Within PBE0-D3(BJ)//ωB97X-D3(BJ), the gas-phase dissociation BCl(OH)2 → B(OH)2 + Cl (remark: not checked against measurements) is found to have a bond strength (BDE, 0 K) of 5.15 eV. Within r²SCAN+rVV10, V_Sn in free-standing monolayer SnSe (puckered) is found to have a most stable charge state for EF at midgap of -2 e. Within ωB97M-V//ωB97X-D3(BJ), the gas-phase dissociation MoEt → Mo + C2H5 (remark: not checked against measurements) is found to have a bond strength (BDE, 0 K) of 1.82 eV. HfCl4 adsorbed on a full inhibitor layer of trimethoxy(propyl)silane (bound by Si(nPr)(OMe)3 → SiC5H13O2* + CH2O* + ½ H2; 2.0 per nm²), less one molecule per cell, on bare Mo(110) surface (lateral cell area: 1.54 nm²) was studied in rev-vdW-DF2//r²SCAN+rVV10 (remark: not checked against measurements; it binds more strongly between the inhibitors), where its molecular adsorption energy (negative if bound) equals -2.39 eV. Within DFT (r2SCAN), Ir replacing Al in alpha-Al2O3 [R-3c] (total spin moment of 0 μB in the 0 charge state and 1 μB in the -1 charge state) (remark: this method missed its lab check) is found to have a (0/-1) charge transition level above the VBM of 5.59 eV and a (0/-1) charge transition level below the CBM of 1.56 eV. a slab model of the tetragonal HfO2 (001) surface (P42/nmc, free-standing, 6 cation layers) (planes indexed using lattice constants 3.6, 3.6, 5.2 Å, surface oxygen replaced by NH, 1 on each face of the 25 Å² cell) was studied in r²SCAN on r²SCAN+rVV10 geometries (remark: not checked against measurements), where its energy of the uncleaved crystal above the bulk monoclinic phase (space group P21/c) equals 147.5 meV per cation. a free pair of neutral oxygen and sulfur atoms (state: lowest found, energy reference: free atoms) was studied in scalar-relativistic PBE0 (remark: not checked against measurements), where its interatomic potential energy U(r) at r = 0.35 Å equals 863.9 eV, its interatomic potential energy U(r) at r = 0.4 Å equals 614.7 eV, its interatomic potential energy U(r) at r = 0.45 Å equals 452.8 eV, its interatomic potential energy U(r) at r = 0.5 Å equals 344.3 eV, its interatomic potential energy U(r) at r = 0.6 Å equals 212.8 eV and its interatomic potential energy U(r) at r = 0.7 Å equals 123.4 eV. BN [F-43m] (under (111)[-1-12] shear, all other stress components relaxed) was studied in DFT (r2SCAN), where its normal strain εn across the shear plane at γ = 1.4% equals 0.0 %, its normal strain εn across the shear plane at γ = 3.5% equals 0.0 %, its normal strain εn across the shear plane at γ = 7% equals 0.2 %, its normal strain εn across the shear plane at γ = 10.5% equals 0.5 %, its normal strain εn across the shear plane at γ = 14% equals 0.9 % and its normal strain εn across the shear plane at γ = 17.5% equals 1.6 %. Within RPBE + harmonic transition-state theory on rescaled r²SCAN geometries and vibrations, Br_i diffusion in NiAl [Pm-3m] (remark: not checked against measurements; the small cell strains the interstitial, raising its energy; the small cell strains the saddle, raising its energy; most of the impurity would be trapped at vacancies, so a measured diffusivity would be lower) is found to have a log₁₀ D (D in m²/s) at 100 °C of -11.7, a log₁₀ D (D in m²/s) at 400 °C of -9.7, a log₁₀ D (D in m²/s) at 800 °C of -8.8, a diffusion activation energy Q (from the slope of the Arrhenius plot at 400 °C) of 0.34 eV and a log₁₀[D₀/(m² s⁻¹)] at 400 °C of -7.2. Within CCSD(T)//PBE0-D3(BJ), the gas-phase reaction BCl2(OH) → BCl2 + OH (remark: not checked against measurements) is found to have a bond dissociation enthalpy at 298 K of 612.1 kJ mol⁻¹. Within HISS, an In vacancy near the interface of amorphous HfO2 on amorphous In3GaZn2O8 (3.2 Å into the amorphous In3GaZn2O8 from interface 1) (remark: one site in one model; shallow levels aren't counted; includes a wider rearrangement of the stack; a broken-symmetry spin state) is found to have a preferred charge state for a Fermi level at the valence band top of amorphous In3GaZn2O8 of 2 e and a q at EF = E_CBM of amorphous In3GaZn2O8 of -3 e. amorphous WN with one W atom replaced by K (averaged over sites) was studied in DFT (r2SCAN) (remark: a learned potential made the glass), where its K Bader charge equals 0.67 e, its QTAIM atomic volume of K equals 12.9 Å³, its local moment on the K atom equals 0.0 μB and its distance from K to its nearest neighbor equals 2.35 Å. SiH3CH3 adsorbed on Si-terminated tetragonal WSi2(112) was studied in optB88-vdW//rev-vdW-DF2 (remark: the same calculation in rev-vdW-DF2 missed its lab check), where its binding energy to the surface (negative if bound) equals -0.38 eV and its formation energy referenced to gas-phase CH4, SiH4 and H2 equals -0.13 eV. Within DFT (r2SCAN), F occupying the oxygen site in a-InGaZnO4 (charge -1, as a fluoride ion, with two electrons trapped near it, with F bonded to Ga at 1.97 Å, Zn at 2.20 Å, In at 2.27 Å) (remark: a learned potential made the glass; in a larger cell the conduction band may take its electrons) is found to have a highest defect-mode frequency in the harmonic, fixed-host approximation of 354 1/cm and an atoms-in-molecules (AIM) charge on that fluorine atom of -0.81 e. Within detailed balance with unit sticking on optB88-vdW//rev-vdW-DF2, CH3 adsorbed on Si-terminated tetragonal MoSi2(112) (remark: the same calculation in rev-vdW-DF2 missed its lab check on binding energies) is found to have a log10(k_des/s⁻¹) at 200 °C of -12.5, a log10(k_des/s⁻¹) at 300 °C of -7.5 and a log10(k_des/s⁻¹) at 400 °C of -4.1. Within HSE06 on r²SCAN geometries, an O atom (bonded to 2 Ga and 1 Zn at 1.86 to 1.98 Å) (the lower in coupling of 2 such) in In-Ga-Zn oxide (amorphous, 1:3:2 metal atomic ratio) (melt-quench model no. 4, without defects) (remark: such values missed their lab check; a learned potential made the glass) is found to have a ¹⁷O NMR quadrupolar coupling parameter C_Q of 3.80 MHz. Within CCSD(T)//ωB97X-D3(BJ), gaseous TiCl4 (name: titanium tetrachloride) (remark: not checked against measurements; a large triples correction) is found to have a vertical electron affinity of 2.20 eV, an electron affinity E(optimized neutral) − E(optimized anion) of 2.73 eV and a negative-ion vertical detachment energy of 3.16 eV. Within DFT (PBEsol), the Ti vacancy on Al/Ti-terminated L10 TiAl(101) (unreconstructed) (remark: not checked against measurements; may include the magnetism of the slab's underside; uses lower magnetic states in which it wasn't relaxed) is found to have an E_f^eff at 300 °C (relative to stoichiometric bulk) of 0.85 eV. Mg-for-Al substitution at the (10-10) 180° domain wall of wurtzite-structure AlN (IDB* boundary (zigzag), defect carrying charge -1, sheet density of one defect per 185 Å²) was studied in PBEsol on r²SCAN+rVV10 geometries (remark: not checked against measurements; uncorrected for its images' field, which can attract the wall), where its domain-wall binding energy of the defect (positive = bound) equals 0.086 eV and its abs(E_domain 1 − E_domain 2) of the defect equals 0.000 eV. the gas-phase reaction cyclo[C(CH3)(SiI3)CHCHCHCH] → cyclo[C(CH2)CHCHCHCH] + SiHI3 was studied in PBE0-D3(BJ) (remark: the same calculation in ωB97M-V missed its lab check on main-group barriers), where its enthalpy barrier at 298 K for one step equals 307.2 kJ mol⁻¹ and its activation entropy of an individual reaction step at 298 K and 1 bar equals -1 J/(mol K). The 12 In atoms in In-Ga-Zn oxide (amorphous, 1:1:4 metal atomic ratio) (melt-quench model no. 2, without defects) was studied in DFT (r2SCAN) (remark: such values missed their lab check, which had only other elements; a learned potential made the glass), where its all-site mean magnitude of C_Q (e²qQ/h) for ¹¹⁵In equals 188 MHz, its mean absolute ¹¹⁵In quadrupolar coupling constant C_Q over the 5 sites coordinated by 5 O atoms equals 210 MHz and its mean absolute ¹¹⁵In quadrupolar coupling constant C_Q over the 7 sites coordinated by 6 O atoms equals 173 MHz. dissociative electron attachment to gas-phase Co(CO)3(NO) producing Co(CO)2(NO)⁻ and CO was studied in r²SCAN-D4//ωB97X-D3(BJ) (remark: not checked against measurements), where its thermochemical onset at 0 K equals -0.12 eV. Within hybrid DFT (HSE06), a •Si≡Si_3 centre near the interface of Si(001)/SiO2/Al2O3 (interface 4 (lower Si(001) face in contact with SiO2), 0.7 Å into the Si) (remark: one site in one model; this method failed its lab check) is found to have an Et − Ev (0/-1), Si of 0.87 eV, an E_CBM(Si) − ε(0/-1) of 0.25 eV, a trap energy ET − EV for the 0/-1 transition, with respect to the a-Al2O3 valence band of 4.04 eV, a (0/-1) charge transition level below the CBM of amorphous Al2O3 of 1.40 eV, a trap energy ET − EV for the 0/-1 transition, with respect to the a-SiO2 valence band of 4.53 eV and a (0/-1) charge transition level below the CBM of amorphous SiO2 of 2.95 eV. Within harmonic transition-state theory on rev-vdW-DF2, surface decomposition of HCN* to CH* + N* on the Si termination of CoSi2(111) (remark: this method missed its lab check on barriers; the surface itself rearranges) is found to have a base-10 logarithm of the per-site reverse rate constant in s⁻¹ at 300 °C and unit coverages of 6.9. Within r²SCAN + Boltzmann transport, fcc Rh(100) with an ordered adlayer of one O atom per primitive surface cell (primitive surface cell) (remark: this method missed its lab check; the layer's order was imposed; the layer has no moiré or disorder to scatter from) is found to have a 1 − p, with p the Fuchs specularity parameter (0 for specular reflection) of 0.372 and a (ρ − ρ_bulk)·d per surface of a thick film of 2.48 μΩ cm nm. Cr on Si's site in 4H-SiC [P63mc] (4H polytype, charge -1, spin 3/2, on the quasi-cubic site of Si, about Cs symmetry, nucleus: Si with 4 C at 1.86 to 1.90 Å, 3.05 Å from the atom with the most spin, mean of 2 alike) was studied in hybrid DFT (HSE06) (remark: the isotropic part lacks core polarization), where its ²⁹Si Fermi contact term equals -9.23 MHz and its ²⁹Si dipolar hyperfine coupling T (A∥ = a_iso + 2T) equals -0.86 MHz. The reaction O-H* + MoO2Cl2 → O-MoO2Cl* + HCl at a full inhibitor layer of trimethoxy(phenyl)silane (bound by SiPh(OMe)3 + H* → SiC8H11O2* + CH4O; 2.1 per nm²), less one molecule per cell, on amorphous SiO2 surface bearing 4.1 OH groups per nm² (in-plane cell area 1.45 nm², pressure of the gas 10 Pa) was studied in transition-state theory on r²SCAN+rVV10 (remark: not checked against measurements; one patch of a glass that a learned potential made; the reference layer relaxed to a lower form; the slab has a lower form; with estimated vibrations), where its base-10 logarithm of the product desorption rate constant in s⁻¹ at 400 °C equals 12.7 and its decadic logarithm of the reaction probability per incident molecule at 400 °C equals -3.3. an isolated pair of neutral Na and Hf atoms (lowest electronic state found, head-on collision, by centre-of-mass energy) was studied in scalar-relativistic PBE0 (remark: not checked against measurements), where its r_min at 300 eV equals 0.734 Å, its r_min at 1000 eV equals 0.522 Å and its r_min at 3000 eV equals 0.3586 Å. free-standing TiO2 in the rutile structure (P42/mnm, (001) slab, thickness = 9 cation layers) (clean slab) was studied in r²SCAN+rVV10 (remark: not checked against measurements), where its mean Bader charge of the cations in cation layer 1, counted inward from the surface and averaged over the two faces equals 2.22 e, its mean Bader charge of the cations in cation layer 2, counted inward from the surface and averaged over the two faces equals 2.34 e, its mean Bader charge of the cations in cation layer 3, counted inward from the surface and averaged over the two faces equals 2.33 e, its mean Bader charge of the cations in cation layer 4, counted inward from the surface and averaged over the two faces equals 2.35 e and its mean Bader charge of the cations in cation layer 5, counted inward from the surface and averaged over the two faces equals 2.36 e. Sn replacing Mg in MgO (neutral charge state) was studied in r²SCAN + T-matrix and Boltzmann transport (remark: this method missed its lab check), where its threshold defect concentration (10% decrease in lattice thermal conductivity κ_lat, 300 K) equals 1.7e+19 cm^-3 and its threshold defect concentration (50% decrease in lattice thermal conductivity κ_lat, 300 K) equals 2.5e+20 cm^-3. the ionizing collision of an electron with a free AsH(CF3) molecule producing As(CF3) + H⁺ + 2e was studied in r²SCAN-D4//ωB97X-D3(BJ) (remark: not checked against measurements), where its thermochemical onset at 0 K equals 16.55 eV. Within r²SCAN+rVV10, one Y adatom on defective free-standing monolayer 1T-PtSe2 (one Pt vacancy) (adsorption from the upper side, 47 sheet atoms per supercell) is found to have a top filled electronic level, measured from the vacuum level on the side where the atom sits of -5.49 eV and a LUMO energy relative to the vacuum level on the atom's side of -5.00 eV.